Q: What does ωB97X-D3(BJ) give for gaseous TaF5(NCMe) (name: (acetonitrile)pentafluorotantalum)?
A: The shortest center-to-ligand Ta-F distance is 1.853 angstrom, the longest centre–ligand distance r_max(Ta–F) is 1.887 angstrom, the interatomic distance d(Ta-N) is 2.304 angstrom, the minimum bond angle θ(F–Ta–F) is 89 degrees, the max. bond angle F-Ta-F is 164 degrees and the smallest F–Ta–N bond angle is 82 degrees.

Q: What does PBE0-D3(BJ) give for gaseous TaF4(SMe)?
A: The smallest Ta-F interatomic distance, central atom to ligand is 1.850 angstrom, the longest Ta-F bond length, centre to ligand is 1.877 angstrom, the Ta-S bond distance, center to ligand is 2.346 angstrom, the intrinsic atomic orbital charge on the central Ta is 2.00 e and the Q_Bader of the central Ta is 3.01 e.

Q: What does ωB97X-D3(BJ) give for gaseous TaF5(NCMe)⁻ (doublet, anion of: (acetonitrile)pentafluorotantalum)?
A: The shortest center-to-ligand Ta-F distance is 1.913 angstrom, the longest centre–ligand distance r_max(Ta–F) is 1.929 angstrom, the interatomic distance d(Ta-N) is 2.058 angstrom, the minimum bond angle θ(F–Ta–F) is 87 degrees, the max. bond angle F-Ta-F is 174 degrees and the smallest F–Ta–N bond angle is 87 degrees.